Q: What does LDA give for MgTl2Cl4 (space group C2/m)?
A: The calculated band gap is 3.0 eV.

Task: estimate the PET-MAD-S 1.6 (machine-learned potential) result for AgCu2PTe4 (space group #121).
Answer: V/N 27 Å3/atom